Task: estimate the GGA-PBE result for ordered ZnSn<sub>0.5</sub>Si<sub>0.5</sub>O<sub>3</sub> (R3) (+3% biaxial strain in the (0001) plane).
Answer: lattice constant a 5.288 Å, lattice constant c 13.81 Å, density 5.561 g/cm³, mean distance to the nearest neighbour 1.915 Å, shortest distance from Si to its first shell of neighbours 1.806 Å and longest distance from Si to its first shell of neighbours 1.906 Å

Task: estimate the GGA-PBE result for Cd<sub>2</sub>Mg<sub>2</sub>O<sub>7</sub>Zn<sub>3</sub> (R3m) (-2.4% biaxial strain in the (0001) plane).
Answer: lattice constant a 3.268 Å, lattice constant c 59.70 Å, density 5.247 g/cm³, mean distance to the nearest neighbour 2.006 Å, shortest distance from Zn to its first shell of neighbours 1.958 Å and longest distance from Zn to its first shell of neighbours 2.019 Å

Task: estimate the LDA result for Al<sub>2</sub>AsN (Pmn2<sub>1</sub>) (+2% uniaxial strain along [100]).
Answer: lattice constant a 3.514 Å, lattice constant b 7.360 Å, lattice constant c 4.676 Å, density 3.924 g/cm³, mean distance to the nearest neighbour 2.021 Å and shortest distance from Al to its first shell of neighbours 1.901 Å

Q: What does GGA-PBEsol give for Na<sub>6</sub>OS<sub>5</sub> (P31m)?
A: The lattice constant a is 7.431 Å, the lattice constant c is 5.209 Å, the density is 2.095 g/cm³, the mean distance to the nearest neighbour is 2.267 Å, the shortest distance from O to its first shell of neighbours is 1.714 Å and the longest distance from O to its first shell of neighbours is 1.714 Å.

Task: estimate the GGA-PBE result for ScNbNi2 (Pm) (+3% uniaxial strain along [001]).
Answer: lattice constant a 3.062 Å, lattice constant b 4.118 Å, lattice constant c 5.240 Å, density 6.856 g/cm³, mean distance to the nearest neighbour 2.598 Å and shortest distance from Ni to its first shell of neighbours 2.586 Å

Q: What does GGA-PBEsol give for a two-dimensional crystal of MoSSe?
A: The lattice constant a is 3.202 Å, the mean distance to the nearest neighbour is 2.435 Å and the height between the outermost atoms is 3.224 Å.

Task: estimate the r²SCAN result for ordered TiTa<sub>0.5</sub>Nb<sub>0.5</sub>N<sub>2</sub> (R3m).
Answer: lattice constant a 3.043 Å, lattice constant c 30.34 Å, density 8.715 g/cm³, mean distance to the nearest neighbour 2.143 Å, shortest distance from Ta to its first shell of neighbours 2.173 Å and longest distance from Ta to its first shell of neighbours 2.186 Å

Task: estimate the GGA-PBE result for AlO<sub>4</sub>Sb (P3<sub>1</sub>21) (+1.5% biaxial strain in the (0001) plane).
Answer: lattice constant a 5.414 Å, lattice constant c 11.94 Å, density 3.496 g/cm³, mean distance to the nearest neighbour 1.792 Å, shortest distance from Sb to its first shell of neighbours 1.886 Å and longest distance from Sb to its first shell of neighbours 1.893 Å